Simulation summary

## zirconium dioxide [P42/nmc], palladium on the zirconium site (PdZr), in the growth that favours it most, with chemical potentials relative to the elements of -0.08 eV for Pd and -8.96 eV for Zr
r2SCAN with HSE06 band edges results
remark: an unsure finite-size correction; not checked against measurements
formation energy with Fermi level at valence band top (charge +6): -3.92 eV

## Ga2O3 in the amorphous phase, Ga atom (neighbours O at 1.94, 1.94, 1.98, 1.99, 2.02 and 2.11 Å; nearest metal Ga at 2.77 Å; 2.63 Å from the defect) at interstitial H (charge 0; as a hydroxyl; nearest metals Ga at 2.1 Å, Ga at 2.5 Å, Ga at 2.6 Å, Ga at 3.0 Å and Ga at 3.0 Å)
r2SCAN meta-GGA results
remark: a learned potential made the glass; it may ionize in a larger cell; this form is never the stable one in HSE06
net s spin on the atom (in its PAW sphere): 0.005 electrons
net p spin on the atom (in its PAW sphere): 0.002 electrons
net d spin on the atom (in its PAW sphere): 0.000 electrons

## perovskite KTaO3, (001) film at +2% biaxial strain, space group Amm2, pseudocubic axes a ≤ b
DFT (PBEsol) results
remark: not checked against measurements; the cell is polar, so this may be a frozen ferroelectric's response; the soft mode is very sensitive to the pseudopotentials
ionic polarization from formal charges: 20.4 μC/cm²

## TaF adsorbed on the Si-terminated TaSi2(10-12) surface
rev-vdW-DF2 results
shortest bond from adsorbate Ta to surface Si: 2.55 Å
shortest bond from adsorbate Ta to surface Ta: 3.16 Å
Ta-F bond length within the adsorbate: 1.89 Å

## one Sn atom on free-standing monolayer 1H-MoS2 with three empty S columns about one ring, where it lands
r2SCAN+rVV10 results
Bader charge of Sn: 0.28 e
Hirshfeld moment of Sn: 0.00 μB
net spin moment: 0 μB
shortest Sn-Mo distance: 2.83 Å

## bare Mo(110), reaction PhSH → S* + C6H5* + H* (in which further bonds part too; PhSH = benzenethiol), 1.12 nm² cell
r2SCAN+rVV10 results
remark: this method missed its lab check on barriers
activation barrier (from the adsorbed state): 0.54 eV
transition-state energy (relative to the separated reactants): -3.26 eV

## 4H-silicon carbide [P63mc], boron-oxygen pair (BC–OC), 4H polytype, charge 0, spin 1/2, on the hexagonal site of C and the quasi-cubic site of C, about Cs symmetry, nucleus: C with 4 Si at 1.87 to 1.88 Å, 1.87 Å from the atom with the most spin
PBEsol on HSE06 geometries results
isotropic ¹³C hyperfine coupling a: 3.79 MHz
axial ¹³C hyperfine coupling b (A∥ = a + 2b): 3.28 MHz
net spin on the atom (in its Voronoi cell): 0.041 electrons

## nitrogen-doped diamond (Fd-3m, 0.781% of C sites substituted, 1.4×10²¹ cm⁻³), periodic array of neutral dopants, at the undoped r2SCAN lattice, site symmetry 3m, no spin-orbit coupling
TASK on r2SCAN geometries results
remark: not checked against measurements; other states lie between the host-like edges
calculated change in the band gap on doping (between the host-like band edges): -0.043 eV

## hexagonal gallium(III) nitride, gold on the gallium site (AuGa)
HSE06 hybrid DFT results
emission width at 300 K (electron capture at charge 0): 0.42 eV

## reaction Ru(EtCp)2* → Ru(cyclo[C(CHCH3)CHCHCHCH])(EtCp)* + H* on Al-terminated RuAl(100)
harmonic transition-state theory on RPBE//rev-vdW-DF2 results
log10 of the reaction probability per collision from the gas (300 °C): -20.0

## amorphous SiCN:H dielectric whose H atomic fraction is 39% (represented by Si36N22C28H54), one HCl molecule
rev-vdW-DF2 on r2SCAN+rVV10 geometries results
remark: not checked against measurements; the glass is a bond-switching model; for the intact gas, which may also react with the glass
solution energy at the lowest site (from the free gas, negative if bound, median over 5 cells): -0.48 eV

## elementary step CH2OH* → HCHO* + H* on Si-terminated MoSi2(10-11) (hexagonal phase)
rev-vdW-DF2 results
O-H distance in the transition state (breaking bond): 1.30 Å
magnitude of the transition state's imaginary frequency (rigid slab): 1362 cm-1
net Bader charge on the adsorbate in the transition state: -1.08 e
zero-point correction to the forward barrier: -0.20 eV

## tetragonal (P42/nmc) Hf0.5Zr0.5O2 doped with 6.25 at.% Ti (cation basis), clamped to the polar phase's (111) plane at -3% biaxial strain, in its own lowest orientation, one quasi-random Hf15Zr15Ti2O64 cell
r2SCAN+rVV10 results
remark: the tetragonal cell is distorted, and is tetragonal only on average
mean Born effective charge of Ti: 5.11 e
mean Born effective charge of Hf: 5.13 e
mean Born effective charge of Zr: 5.23 e
mean Born effective charge of O: -2.59 e

## indium gallium zinc oxide [R3m], zirconium on the zinc site (ZrZn), ordered model, charge +2, no free-carrier scattering, 1e20 defects/cm³
PBEsol (partly with r2SCAN force constants) + T-matrix and Boltzmann transport results
remark: the same calculation in r2SCAN missed its lab check on dopants that give free carriers; the defect's scattering is probably a little low; the real, disordered material conducts heat much less well
mean phonon-defect scattering rate from the force-constant change alone (0.5 THz): 0.016 ns⁻¹
mean phonon-defect scattering rate from the force-constant change alone (1 THz): 0.23 ns⁻¹
mean phonon-defect scattering rate from the force-constant change alone (1.5 THz): 1.4 ns⁻¹
mean phonon-defect scattering rate from the force-constant change alone (2 THz): 8.0 ns⁻¹
mean phonon-defect scattering rate from the force-constant change alone (3 THz): 26 ns⁻¹
mean phonon-defect scattering rate from the force-constant change alone (4 THz): 33 ns⁻¹

## zirconium tetraiodide [C2/c]
r2SCAN+rVV10//rev-vdW-DF2 results
remark: not checked against measurements; has imaginary modes
harmonic free energy of formation at 200 °C (from solid Zr and I2 gas at 1 bar): -1.072 eV/atom
harmonic free energy of formation at 300 °C (from solid Zr and I2 gas at 1 bar): -1.012 eV/atom
harmonic free energy of formation at 400 °C (from solid Zr and I2 gas at 1 bar): -0.952 eV/atom

## alpha-quartz silicon dioxide [P3221], sulfur-vacancy pair (SO–VSi), charge 0
r2SCAN meta-GGA results
Bader charge of O (one atom 1.5 Å from the defect's centre): -1.38 e
Bader charge of O (one atom 1.8 Å from the defect's centre): -1.37 e
Bader charge of Si (one atom 2.0 Å from the defect's centre): 3.13 e
Bader charge of O (one atom 2.0 Å from the defect's centre): -1.59 e
Bader charge of O (one atom 2.8 Å from the defect's centre): -1.60 e
Bader charge of O (one atom 3.0 Å from the defect's centre): -1.61 e